Simulation summary

When the reaction H2* → 2 H* on Ru(0001) precovered with 1.9 dmpd per nm² (1.59 nm² cell, dmpd: 2,4-dimethylpentadienyl) is calculated with RPBE//rev-vdW-DF2 (remark: not checked against measurements; an adsorbed state may be short-lived), the reaction energy (each species adsorbed separately) is -0.65 eV.
We ran optB88-vdW//rev-vdW-DF2 on C2H2(a) → 2 CH(a) over Mo(110) (remark: not checked against measurements) and found that its reaction energy (each species adsorbed separately) is -0.04 eV.